Computed values

Ni3SiO5 (R-3) by r2SCAN+U → volumetric mass density 4.41 g/cm³, energy above the lowest-energy combination of other phases 144 meV per atom
Cs5Ca10Br2Cl2F21 (C2/m) by r2SCAN → volumetric mass density 3.79 g/cm³, energy above the lowest-energy combination of other phases 33 meV per atom, cohesive energy 4.93 eV atom⁻¹
Zr3MnCuAs4 (P6_3mc) by r2SCAN → volumetric mass density 6.69 g/cm³, energy above the lowest-energy combination of other phases 65 meV per atom, cohesive energy 4.89 eV atom⁻¹, total density of states (TDOS) at EF 0.41 per eV per atom
RbTlGe2Te3 (P2_13), no spin by r2SCAN+rVV10 → volumetric mass density 5.59 g/cm³, cohesive energy 2.99 eV atom⁻¹
Sn2GeO6 (Pbcn) by r2SCAN+rVV10 → volumetric mass density 6.91 g/cm³, energy above the lowest-energy combination of other phases 45 meV per atom, cohesive energy 5.01 eV atom⁻¹
Zn2CoO4 (I-42d) by r2SCAN+U → volumetric mass density 4.94 g/cm³
In2CrO3 (Cm) by r2SCAN+U → volumetric mass density 6.24 g/cm³, energy above the lowest-energy combination of other phases 147 meV per atom, total density of states (TDOS) at EF 0.06 per eV per atom
Tl5PbSi3 (R3m) by r2SCAN → volumetric mass density 8.22 g/cm³, energy above the lowest-energy combination of other phases 324 meV per atom, cohesive energy 2.71 eV atom⁻¹, total density of states (TDOS) at EF 0.31 per eV per atom
BiAuO(SO4) (P-1) by r2SCAN+rVV10 → volumetric mass density 7.19 g/cm³, energy above the lowest-energy combination of other phases 98 meV per atom, cohesive energy 4.13 eV atom⁻¹
Ni2TiS4 (C2/m) by r2SCAN → volumetric mass density 4.32 g/cm³, energy above the lowest-energy combination of other phases 33 meV per atom, cohesive energy 4.56 eV atom⁻¹, total density of states (TDOS) at EF 0.08 per eV per atom
ScW (P4/nmm) by r2SCAN → volumetric mass density 9.42 g/cm³, energy above the lowest-energy combination of other phases 91 meV per atom, cohesive energy 5.91 eV atom⁻¹, total density of states (TDOS) at EF 0.66 per eV per atom
NbFe4Ru2Al5 (P2/m) by r2SCAN → volumetric mass density 6.83 g/cm³, energy above the lowest-energy combination of other phases 102 meV per atom, cohesive energy 5.01 eV atom⁻¹, total density of states (TDOS) at EF 0.31 per eV per atom